Calculated properties

Calculations on gaseous TiCl4(NMe3) (name: tetrachloro(trimethylamine)titanium) with binary-encounter-Bethe (BEB) theory on G0W0 levels//ωB97X-D3(BJ) (remark: not checked against measurements) yield a total cross section for ionization by electron impact at 100 eV of 27.7 Å², a total cross section for ionization by electron impact at 200 eV of 21.7 Å², a total cross section for ionization by electron impact at 500 eV of 12.6 Å² and a total cross section for ionization by electron impact at 1000 eV of 7.58 Å².

With r2SCAN-D4//ωB97X-D3(BJ), we obtain for Rh(CH$_{2}$CHCH$_{2}$)$_{3}$ + Zn(C$_{2}$H$_{5}$)$_{2}$ → Rh(CH$_{2}$CHCH$_{2}$)$_{2}$(C$_{2}$H$_{5}$) + Zn(CH$_{2}$CHCH$_{2}$)(C$_{2}$H$_{5}$) (gas-phase ligand exchange) (remark: not checked against measurements; the saddle lies below the separated products; part of the path wasn't followed, so the barrier may be higher; a lower saddle may exist) an enthalpy of activation at 298 K (singlet pathway, from separated reactants) of 32.4 kJ/mol.

With RPBE on r2SCAN geometries, we obtain for the recoil ejection of HfCl from the surface of chlorinated monoclinic HfO2(-111), with 2.3 terminal Cl and 6.9 bridging Cl per nm² (kick along the outward normal to the group HfCl as a whole, which has 5 Hf-O and 1 Hf-Cl bonds to the surface and whose Hf lies 2.30 Å below the highest atom, 1.31 nm² cell at 0 K) (remark: not checked against measurements) an energy to remove a neutral HfCl fragment to infinity without any relaxation of 16.70 eV.

Calculations on an ordered monolayer of the alkyne C8H6 (R-C≡CH → RCC* + ½ H2, R = phenyl) on adsorbate-free Rh(111) surface (3.22 molecules/nm², 1 per cell) with rev-vdW-DF2 (remark: this kind of calculation missed its lab check) yield a height of the monolayer's topmost atom above that of the uncoated surface, excluding hydrogen atoms of 5.7 Å.

With r²SCAN, we obtain for Hf at the [1-10] Σ11 (332) symmetric tilt grain boundary in bcc Mo (solute at its minimum-energy site, area per solute 0.93 nm²) a r$_{min}$(Hf–Mo) measured from the solute of 2.78 Å, a net Bader charge of the Hf solute of 1.28 e and a site volume of the Hf solute from Voronoi tessellation of 18.9 Å3.

Calculations on a Si dangling bond (backed by two Si and one Ge) with Sb in place of the Si near the interface of SiO2 on Si0.5Ge0.5(001) strained to Si (z = 0.8 Å into Si$_{0.5}$Ge$_{0.5}$, with z = 0 at interface 2) with HSE06 (remark: one site in one model; shallow levels aren't counted) yield a stable charge from the valence band maximum to the conduction band minimum of Si$_{0.5}$Ge$_{0.5}$ of 0.00 e.

With r2SCAN ΔSCF on HSE06 geometries, we obtain for an O atom (bonded to 3 Al at 1.81 to 1.83 Å; 2.4 Å from the defect's centre; 3.9 Å into the amorphous Al2O3 from the other interface) at an O vacancy (charge 0; 5.2 Å into the amorphous Al2O3 from the interface) in a stack of amorphous ZrO$_{2}$ film on amorphous Al$_{2}$O$_{3}$ (remark: atoms' shifts narrowly missed their lab check; one small model of the interface; includes this model's interface dipole) an O 1s chemical shift from the average binding energy in the bulk-like region of the amorphous ZrO$_{2}$ in the absence of the defect of 1.02 eV.

Calculations on Si$_{2}$H$_{6}$* dissociation into SiH$_{3}$SiH$_{2}$* and H* on the Si-terminated (112) surface of tetragonal WSi$_{2}$ with 16.9 preadsorbed F atoms per nm² (1.24 nm² surface supercell) with rev-vdW-DF2 (remark: this method missed its lab check on clean surfaces' barriers; the surface itself rearranges; the layer rearranges into a lower form than its reference; the layer has a lower arrangement that the search missed; counts from the reactant's rearranged layer; the top may be too high, as its layer is in a higher form than the reactant's; may include a further rebuilding of the surface) yield a transition-state energy relative to the adsorbed reactant of 1.59 eV and a reverse barrier height, E$_{b}$,rev, from products at infinite separation on the surface of 1.19 eV.

Calculations on O-site N in amorphous Ga-Zn mixed oxide ([Ga]:[Zn] = 1:1) (avg. of 3 sites, 1 Ga + 3 Zn around the substituted O position) with HSE06 (remark: a learned potential made the glass; not checked against measurements, and a related check on crystals missed; a single hole may be bound too weakly) yield a defect correlation energy U_eff of -0.12 eV.

Calculations on the reaction Co(CH3CH(CH2)NC(CH3)NCH(CH3)CH3)* → Co* + CH3CH(CH2)NC(CH3)NCH(CH3)CH3* on Al/Co-terminated CoAl(110) with rev-vdW-DF2 (remark: the program warned about an electronic state; the barrier may be far too high, as the path may not begin at the reactant's lowest pose) yield a stretched Co-N bond length in the TS geometry (bond breaking) of 2.43 Å, an absolute value of the transition-state imaginary frequency, frozen slab of 45 cm-1 and a net atomic Bader charges summed over the adsorbate in the transition state of -1.27 e.

With r2SCAN+rVV10 on rev-vdW-DF2 geometries, we obtain for an ordered monolayer of the phosphonic acid C8H19O3P (R-PO(OH)2 → RPO3* + H2, R = octyl) on bare NiAl(110) (4.33 molecules per nm², 1 per cell) (remark: this kind of calculation missed its lab check; such changes were mostly too negative) a work function shift relative to the uncoated surface of -2.19 eV.

With r²SCAN, we obtain for Cu on Ga's site in Ga3AlP4 (P-43m) (an ordered alloy) (remark: the spin is unsure) a number of unpaired electrons in the -1 charge state of 1 and a number of unpaired electrons in the -2 charge state of 0.0.

With HSE06 on r2SCAN geometries, we obtain for a Zn atom (neighbours O at 1.95, 1.96 and 1.99 Å; nearest metal Zn at 2.86 Å; 1.96 Å from the defect) at an O vacancy with one H 2.1 Å away (charge 0; as H on metal; the missing O was bonded to 4 Zn; the metals nearest to the vacant site are Zn at 1.9 Å, Zn at 2.0 Å, Zn at 2.1 Å, Zn at 2.4 Å and Zn at 2.7 Å) in indium zinc oxide (amorphous, 1 In per 5 Zn) (remark: a learned potential made the glass; it may ionize in a larger cell; this form is never the stable one in HSE06) a s-channel spin population in the atom's projector augmented-wave sphere of 0.040 electrons, an on-site p spin magnetisation within the PAW radius of 0.035 electrons and a d spin density integrated over the atom's PAW sphere of 0.006 electrons.

Calculations on a Cl$_\text{i}$ center in Ni$_{2}$Si (dinickel silicide) (Pnma) (most stable position, Cl coordination: 4 Ni + 2 Si, Cl source: Cl$_{2}$(g)) with r²SCAN (remark: not checked against measurements; the small cell strains the interstitial, raising its energy) yield an energy of solution ΔE$_{sol}$ (ZPE not included) of 6.02 eV and a dissolution energy including zero-point vibrational energy of 6.05 eV.

With HSE06, we obtain for H interstitial in an amorphous Sn-Zn mixed oxide (Sn:Zn = 1:2 by moles of metal) (averaged over 9 sites, each with 2 Zn neighbours) (remark: a learned potential made the glass; not checked against measurements; in r2SCAN it would probably ionise first at some sites) a ΔE‡ of the lowest-barrier H hop among metals, defect charge -1 of 0.93 eV.

Calculations on the aqueous cleavage of the Si-N bond of Si(NH2)F2-N(SiH3)2 (a cluster model of silicon nitride) by water (helped by H3PO4) (3 further explicit waters, etchant at 1 mol/L, associative path) with LC-ωPBE-D3(BJ)/SMD//B3LYP-D4 (remark: this method missed its lab check; probably overstates the barrier, as another protonated group would leave first; another of the molecules may react from a side branch more easily; ωB97M-V's Si-N barriers are far below those from measured etch rates) yield a Gibbs free energy barrier at 25 °C (largest rise from the reactants or any preceding minimum) of 53.8 kJ/mol and a common logarithm of the transition-state theory (TST) rate per bond per second in 1 molar etchant at 25 °C of 3.4.

Calculations on the band of the O-H stretch of hydrogen-bonded OH bonded to three Al (4 modes per cell) at the reacting site before the step O-H* + HfCl4 → O-HfCl3* + HCl on hydroxylated (1-102) face of α-Al$_{2}$O$_{3}$ with 4.1 singly coordinated and 4.1 multiply coordinated OH groups per nm² (1.2 nm² supercell) with rev-vdW-DF2 (remark: not checked against measurements) yield a per-cell infrared absorption intensity for light polarized normal to the surface of 610 km/mol.

With RPBE on rescaled r2SCAN geometries, we obtain for an extra Ar atom in amorphous Ru50Ta50 (mean over cells, most stable site half filled in equilibrium with ideal Ar gas) (remark: not checked against measurements; a site's energy may be too low, if the glass itself settled; a most stable site has a host atom moved to another place, and a lower one may have been missed; a learned potential made the glass) a log₁₀(p/bar) of the gas at 25 °C of 116.5, a log₁₀(p/bar) of the gas at 100 °C of 94.4 and a log₁₀(p/bar) of the gas at 400 °C of 55.3.

Calculations on the (H$_\text{i}$ + V$_\text{Ga}$) complex in β-gallium oxide (Ga site with 4 O ligands, mean bond length 1.84 Å, net spin moment 2 μB when the charge is 0 and 1 μB when it is -1, metastable geometry at charge 0) with HISS (remark: one charge is never the lowest (negative U); the spin is unsure; such barriers missed their lab check, and real ones can be far lower) yield an activation barrier for capture of an electron at charge 0, Marcus model of 0.92 eV.

Calculations on an In atom (bonded to 5 O; 2.78 Å from the defect) at an O vacancy (charge +2; the missing O was bonded to 4 In; nearest metals In at 2.6 Å, In at 2.7 Å, In at 2.7 Å, In at 2.8 Å and Zn at 3.4 Å) in indium zinc oxide (amorphous, 1 In per 1 Zn) with r²SCAN (remark: such values missed their lab check, which had only other elements; a learned potential made the glass; includes a lasting rearrangement of the glass; the sign means little, as η is near 1) yield a quadrupole coupling constant C_Q of ¹¹⁵In of 162 MHz and a quadrupolar asymmetry parameter η$_{Q}$ of 0.97.

With r²SCAN, we obtain for Na on Ca's site next to a vacancy of F in CaF2 (Fm-3m) (in its lowest form at each charge) (remark: the supercell may bias an open shell's anisotropy; not checked against measurements) a sensitivity of the defect formation energy to biaxial tensile strain in the (001) plane, charge state -1, electron chemical potential at the VBM of -39 meV/%, a rate of change of the formation energy with uniaxial-stress tensile strain along [110], q = -1, Fermi energy at the valence band edge, lowest value over orientations of -10 meV/% and a strain coefficient of the formation energy (tension positive) for uniaxial loading along [110] with free lateral relaxation, most positive over orientations, charge -1, Fermi level at E$_{V}$ of -10 meV/%.

Calculations on the (B$_\text{C}$ + As$_\text{Si}$) complex in 4H-silicon carbide (P6$_{3}$mc) (lowest-energy configuration for each charge state) with r²SCAN (remark: not checked against measurements) yield a relaxation volume ΔV$_{rel}$ of the +1 charge state, Fermi energy at the valence band edge of 6.7 Å3, a trace of the relaxation volume tensor for q = +1, E$_{F}$ at the CBM of 7.1 Å3, a sensitivity of the defect formation energy to biaxial tensile strain in the (001) plane, charge state +1, electron chemical potential at the VBM of -176 meV/%, a rate of change of the formation energy with uniaxial-stress tensile strain along [100], q = +1, Fermi energy at the valence band edge, lowest value over orientations of -118 meV/% and a strain coefficient of the formation energy (tension positive) for uniaxial loading along [100] with free lateral relaxation, most positive over orientations, charge +1, Fermi level at E$_{V}$ of -31 meV/%.

Calculations on the (B$_\text{Ga}$ + As$_\text{Ga}$) complex in GaAs (gallium arsenide) (charge 0, atom: As with 4 As at 2.53 to 2.67 Å, part of the defect) with r²SCAN yield a net Bader charge on As in the ground state of 0.21 e and a Δq$_{Bader}$(As) relative to the pristine bulk of 0.88 e.

Calculations on an O atom (bonded to 3 Ga; 2.43 Å from the defect) at an O vacancy holding two H (charge 0; as two H on metals; the missing O was bonded to 3 Ga; nearest metals Ga at 1.7 Å, Ga at 1.9 Å, Ga at 2.3 Å, Ga at 3.3 Å and Ga at 3.4 Å) in gallium zinc oxide (amorphous, 5 Ga per 1 Zn) with r²SCAN (remark: such values missed their lab check; a learned potential made the glass) yield a ¹⁷O C_Q of 6.29 MHz and a quadrupolar asymmetry parameter η$_{Q}$ of 0.11.

With r²SCAN, we obtain for an O atom (bonded to 2 Ga and 1 Zn; 3.75 Å from the defect) at an O vacancy holding one H (charge +1; as H on metal; the missing O was bonded to 3 Ga; nearest metals Ga at 1.6 Å, Ga at 2.7 Å, Ga at 3.2 Å, Ga at 3.4 Å and Zn at 3.4 Å) in gallium zinc oxide (amorphous, 2 Ga per 1 Zn) (remark: not checked against measurements; a learned potential made the glass; without the cell's charged background, about 0.2 eV higher per unit of positive charge; with the core hole its sign may differ) an initial-state O 1s core-level shift (CLS) from the mean O binding energy in the defect-free film of 0.09 eV and a defect-induced initial-state shift in the O 1s binding energy of the same atom of 0.06 eV.

With binary-encounter-Bethe (BEB) theory on G0W0 levels//ωB97X-D3(BJ), we obtain for gaseous GeF2(NH2) (name: amidodifluorogermanium) (remark: not checked against measurements) an electron energy E$_{max}$ at peak ionization cross section of 92 eV.

With r2SCAN with a full core hole, we obtain for an O atom (neighbours Ga at 1.93 Å (which has 4 O), Zn at 1.95 Å (4 O), Zn at 2.00 Å (4 O), Zn at 2.11 Å (5 O); 1.43 Å from the defect) at an O vacancy (charge +2; the missing O was bonded to 1 Ga and 3 Zn; nearest metals Ga at 1.8 Å, Zn at 2.2 Å, Zn at 2.3 Å, Zn at 2.3 Å and Zn at 3.1 Å) in gallium zinc oxide (amorphous, 1 Ga per 2 Zn) (1 eV broadening, energies calibrated against the measured ZnO peak) (remark: such values missed their lab check; a learned potential made the glass) an onset energy of the oxygen K-edge NEXAFS spectrum at the 0.25 Mb level of 532.52 eV, an O K-edge XAS intensity-weighted average energy (IWAE, 528–548 eV) of 538.72 eV, a position of the 1st of 4 absorption peaks at the O K edge of 533.8 eV, an O K-edge NEXAFS peak energy (2nd peak out of 4) of 535.8 eV, an O K-edge XANES peak position (peak 3 of 4) of 538.3 eV and an energy position of peak 4 of 4 in the O K-edge X-ray absorption near-edge structure of 543.5 eV.

With r²SCAN, we obtain for an O vacancy near the interface of amorphous Al2O3 on ZnO(11-20) (5.3 Å into the amorphous Al2O3 from interface 1, total charge 0, reaction: the O vacancy + H2 → 2 H on its cations) (remark: one path at one site in one model; only H's modes are counted; not checked against measurements) a ΔE$_{ZPE}$‡ (forward, H) of -0.071 eV, a zero-point energy contribution to the forward reaction barrier for deuterium of -0.050 eV, a ΔE$_{ZPE}$,rev (H) of -0.069 eV, a ZPE(transition state) − ZPE(final state) for deuterium of -0.049 eV, a ZPE correction to the reaction energy (H) of -0.002 eV and a ΔE$_{ZPE}$ (reaction, D) of -0.001 eV.

Calculations on an O atom (bonded to 2 In and 2 Zn; 3.75 Å from the defect) at an O vacancy holding one H (charge +1; as H on metal; the missing O was bonded to 3 In and 1 Zn; nearest metals In at 1.8 Å, In at 2.0 Å, Zn at 2.2 Å, In at 2.4 Å and In at 3.4 Å) in indium zinc oxide (amorphous, 5 In per 1 Zn) with r²SCAN (remark: such values missed their lab check; a learned potential made the glass; includes a lasting rearrangement of the glass) yield a ¹⁷O C_Q of 1.98 MHz and a quadrupolar asymmetry parameter η$_{Q}$ of 0.74.

With PBEsol on r2SCAN+rVV10 geometries, we obtain for Sr/Hf co-doped BaTiO$_{3}$ perovskite (6 Sr replacing Ba and 6 Hf replacing Ti per 8 f.u.) (Cc (No. 9), one stress-free SQS cell, pseudocubic setting with a ≤ b ≤ c) (remark: not checked against measurements) a mean Born dynamical charge of hafnium in the a direction of 5.98 e, a mean hafnium dynamical effective charge along the b axis of 5.98 e, a site-averaged BEC of Hf along c of 5.77 e, a mean Born dynamical charge of titanium in the a direction of 6.04 e, a mean titanium dynamical effective charge along the b axis of 6.04 e and a site-averaged BEC of Ti along c of 5.60 e.

Calculations on an S atom (in F2S, which has no bond to the surface; bonded to 2 F; accepting an H bond from O) of reacted SF4 (split into F2S (with no bond to the surface) and 2 × F (on Si)) on Si(100)-(2×1), with one OH and one H on each dimer, and every OH on the same side of the row (coverage 0.85 per nm²) with r2SCAN ΔSCF on r2SCAN+rVV10 geometries (remark: not checked against measurements; the surface is metastable, as it has a lower form; other products may be lower; less sure, as electrons probably drifted into a level that the hole pulls down; a charge-transfer final state, so the main line may lie higher) yield a S 2p3/2 core-level shift with respect to S bound to 4 F atoms in gaseous SF$_{4}$ of -7.00 eV and a final-state relaxation contribution to the S 2p3/2 chemical shift from sulfur bonded to 4 fluorine atoms in the free SF$_{4}$ molecule of -3.31 eV.

With ωB97M-V/SMD//B3LYP-D4 with 12 explicit outer waters, we obtain for the aqueous 1:1 reaction between [Ti(H$_{3}$SiO$_{4}$)(OH)$_{5}$]²⁻ and neutral H$_{4}$SiO$_{4}$ yielding [TiO(H$_{3}$SiO$_{4}$)$_{2}$(OH)$_{2}$]²⁻ with loss of 2 H$_{2}$O (ligand, in any protonation state: silicate) (remark: not checked against measurements, and ωB97M-V/SMD's mean absolute error on binding constants is 2.5 log units) a log K value for the reaction at 25 °C of 1.1 and a Δ$_{r}$G° at 25 °C of -6.5 kJ/mol.